Computed values

Calculations on AlHg3Te3Br3 (R3, no. 146) with r2SCAN+rVV10 yield a total magnetic moment per atom of 0.00 μB/atom.
Calculations on P63/mmc Zr(0001) on P63/mmc BN(0001) with r2SCAN+rVV10 with HSE06 band edges (remark: this method failed a lab check: a barrier's change between two metals on one substrate) yield a barrier height Φ_Bn of 1.96 eV and a barrier height Φ_Bp of 3.56 eV.
Calculations on an I4/mcm Nb5Si3 (100)/Fm-3m NaF (100) stack with r2SCAN+rVV10 with HSE06 band edges (remark: this method failed a lab check: a barrier's change between two metals on one substrate) yield a barrier height Φ_Bn of 2.58 eV and a barrier height Φ_Bp of 6.26 eV.
With r2SCAN+rVV10, we obtain for P63mc InN(10-10) on R-3c InF3(01-12) an interfacial work of separation of 1.37 J m-2, a smallest cross-interface atomic separation of 2.07 Å and an interface dipole barrier of -0.399 eV.
Calculations on C2/c Pd5B2(100) on F-43m BeTe(110) with r2SCAN+rVV10 yield a smallest cross-interface atomic separation of 2.21 Å and an interface dipole barrier of 0.244 eV.
Calculations on P2/c ZnWO4(110) on P2/c ScNbO4(110), fit 4 with r2SCAN+rVV10 with HSE06 band edges yield a barrier height for holes going from ZnWO4 to ScNbO4 of -0.108 eV and a barrier height for electrons going from ScNbO4 to ZnWO4 of -0.897 eV.
Calculations on Pb3Hf5 (P63/mcm, no. 193) with r²SCAN yield a volume per atom of 22.7 A^3/atom.
With r2SCAN+rVV10, we obtain for P4/nmm BiOBr (001)/P4/nmm Bi2OS2 (001) an interfacial work of separation of 0.349 J m-2, a smallest cross-interface atomic separation of 3.45 Å and an interface dipole barrier of -0.0445 eV.
Calculations on Cr(110) on LaScO3(100) (orthorhombic perovskite structure) with r2SCAN+rVV10 yield an interface spacing of 1.41 Å.
With r2SCAN+rVV10 with HSE06 band edges, we obtain for the Pbam Bi2Al4O9 (001)/P4mm BaTiO3 (100) heterointerface, coincidence cell 4 a barrier height for holes going from Bi2Al4O9 to BaTiO3 of 0.333 eV and a barrier height for electrons going from BaTiO3 to Bi2Al4O9 of 0.908 eV.
Calculations on the P-3m1 MgI2 (01-11)/Fddd Sc2Se3 (001) heterointerface with r2SCAN+rVV10 with HSE06 band edges yield a barrier height for holes going from MgI2 to Sc2Se3 of -1.57 eV and a barrier height for electrons going from Sc2Se3 to MgI2 of 1.32 eV.
With r2SCAN+rVV10, we obtain for P42/mnm IrO2 (100)/C2/m Ga2O3 (100) a smallest cross-interface atomic separation of 1.86 Å and an interface dipole barrier of 0.933 eV.
Calculations on I4/mmm In(001) on Fm-3m RbBr(100), fit 2 with r2SCAN+rVV10 with HSE06 band edges (remark: this method failed a lab check: a barrier's change between two metals on one substrate) yield a barrier height Φ_Bn of 2.18 eV and a barrier height Φ_Bp of 3.18 eV.
With r2SCAN+rVV10, we obtain for P42/mnm MgSb2O6 (101)/P21 Te2O5 (001) an interfacial work of separation of 1.57 J m-2, a smallest cross-interface atomic separation of 1.94 Å and an interface dipole barrier of 0.496 eV.
Calculations on L12 AlCu3 with r²SCAN yield a volume per atom of 12.1 A^3/atom.
Calculations on the Fm-3m CsF (100)/Fm-3m PbS (100) heterointerface, coincidence cell 2 with r2SCAN+rVV10 with HSE06 band edges yield a barrier height for holes going from CsF to PbS of -3.35 eV and a barrier height for electrons going from PbS to CsF of 3.55 eV.
Calculations on a Pm-3m TbZn (110)/Pmc21 AlGaN2 (100) [wurtzite (11-20)] stack with r2SCAN+rVV10 with HSE06 band edges (remark: this method failed a lab check: a barrier's change between two metals on one substrate; 4f levels left out) yield a barrier height Φ_Bn of 1.91 eV and a barrier height Φ_Bp of 2.48 eV.
Calculations on the Fm-3m SrCl2 (111)/R-3m TlBiS2 (0001) heterointerface with r2SCAN+rVV10 with HSE06 band edges yield a barrier height for holes going from SrCl2 to TlBiS2 of -3.74 eV and a barrier height for electrons going from TlBiS2 to SrCl2 of 2.51 eV.
Calculations on the AlSb0.625As0.375/CdSe heterojunction, strained to ZnTe (110) with HSE06+SOC (remark: this method failed a lab check: barrier for electrons) yield a barrier height for electrons going from AlSb0.625As0.375 to CdSe of -1.14 eV.
Calculations on I4/mmm Ba4Sb2O(001) on Fd-3m Si(110), fit 3 with r2SCAN+rVV10 with HSE06 band edges yield a barrier height for holes going from Ba4Sb2O to Si of -0.0421 eV and a barrier height for electrons going from Si to Ba4Sb2O of -0.202 eV.
Calculations on Fm-3m Pt(111) on Cmcm ZrSi2(021) with r2SCAN+rVV10 yield an interfacial work of separation of 4.53 J m-2, a smallest cross-interface atomic separation of 2.24 Å and a work function difference (Pt minus ZrSi2) of 0.953 eV.
Calculations on 1L-WS2/1L-ZrS2 with r2SCAN+rVV10 yield a binding energy between the layers of 15.7 meV/Å^2, an interlayer separation of 3.37 Å and an interfacial dipole step ΔV of -0.0568 eV.
With r2SCAN+rVV10, we obtain for Fm-3m CaF2 (111)/P3121 AlAsO4 (0001) a smallest cross-interface atomic separation of 1.74 Å.
Calculations on Pnma Co2Si (101)/F-43m CuI (111)A, coincidence cell 2 with r2SCAN+rVV10 yield a smallest cross-interface atomic separation of 2.35 Å and an interface dipole barrier of 0.608 eV.
Calculations on the P-4m2 AlInAs2 (112) [zincblende (110)]/P21/c Ca3WO6 (10-1) heterointerface with r2SCAN+rVV10 with HSE06 band edges yield a barrier height for holes going from AlInAs2 to Ca3WO6 of 3.17 eV and a barrier height for electrons going from Ca3WO6 to AlInAs2 of -0.0554 eV.
Calculations on Be3ZnO4 (I-42m, no. 121) with r²SCAN yield a calculated direct band gap of 5.16 eV.
Calculations on Fm-3m PbSe(110) on P3121 Te(10-10) with r2SCAN+rVV10 yield an interfacial work of separation of 0.396 J m-2, a smallest cross-interface atomic separation of 3.43 Å and an interface dipole barrier of 0.395 eV.
With r2SCAN+rVV10, we obtain for P-62m TaN(10-11) on P-4m2 Ga2AsP(112) [zincblende (110)] a smallest cross-interface atomic separation of 2.00 Å and an interface dipole barrier of -0.419 eV.
Calculations on Pnma LaInO3 (001)/Pna21 BiInO3 (010) with r2SCAN+rVV10 yield an interfacial work of separation of 2.62 J m-2, a smallest cross-interface atomic separation of 2.13 Å and an interface dipole barrier of -0.731 eV.
Calculations on InHfIr2 (I4/mmm, no. 139) with r²SCAN yield a heat of formation of -0.76 eV/atom.
Calculations on F-43m ZnTe(111)A on P3121 Se(10-10), fit 2 with r2SCAN+rVV10 with HSE06 band edges yield a barrier height for holes going from ZnTe to Se of 0.911 eV and a barrier height for electrons going from Se to ZnTe of 1.37 eV.
With r2SCAN+rVV10, we obtain for Fm-3m BaO (100)/Immm RbO (011) an interfacial work of separation of 0.356 J m-2, a smallest cross-interface atomic separation of 2.91 Å and an interface dipole barrier of 0.924 eV.